Computed values

## Ga2InTe3, neutral Te monovacancy (site 2 of 6) in a sheet, 36-atom cell
GGA-PBEsol results
thickness d from the bottommost to the topmost atom: 5.713 Å
mean outward relaxation of the nearest neighbours around the defect: -0.145 Å
maximum host-atom displacement: 0.759 Å